DFT results

crystal; method; density [g/cm³]; number density [atoms/nm³]; mean coordination
amorphous Se0.687As0.15Te0.103Ga0.06; a learned potential; 4.452; 32.38; 2.299